A titanium-on-aluminum substitution next to a lithium-on-aluminum substitution (Ti(Al)–Li(Al)) in wurtzite aluminium nitride (charge 0, spin 1/2, about Cs symmetry, nucleus: Al with 4 N at 1.87 to 1.90 Å, 1.89 Å from the atom with the most spin) was studied in PBEsol on HSE06 geometries, where its quadrupole coupling constant C_Q(²⁷Al) equals 4.12 MHz and its net spin within the atom's Voronoi cell equals 0.002 electrons.

Within r2SCAN on HSE06 geometries, a native oxygen interstitial next to a lanthanum-on-aluminum substitution (O(i)–La(Al)) in alpha-aluminium oxide [#167] (charge +2, spin 1, about C1 symmetry, nucleus: Al with 5 O at 1.78 to 2.02 Å, 2.26 Å from the atom with the most spin) is found to have a quadrupole coupling constant C_Q(²⁷Al) of -8.42 MHz and a net spin within the atom's Voronoi cell of -0.004 electrons.